Simulation summary

wurtzite Al₀.₆₇Sc₀.₃₃N doped with 50% Ga on the cation sites, stress-free, one quasi-random Ga24Sc16Al8N48 cell / r²SCAN+rVV10 / lattice constant a 3.287 Å / lattice constant c 5.152 Å
hydroxylated monoclinic ZrO2(-111), with 4.5 bridging OH per nm², surface Zr atom (bonded to 6 O, and to O of the adsorbate; 1.5 Å below the adsorbate-free surface's top heavy atom; one of 2 alike) beside reacted hexafluoroacetylacetone (enol) (split into C5HF6O2 (on Zr) and H (on O)), coverage 0.75 per nm² / r²SCAN ΔSCF on r²SCAN+rVV10 geometries (remark: its lab check passed, but had no case like this; its calibration, in a metal, may not carry over; other products may be lower; less sure for a transition metal in a compound) / core-level Zr 3d5/2 binding energy (from the vacuum level of the adsorbate-free surface, calibrated to one measured line) 186.19 eV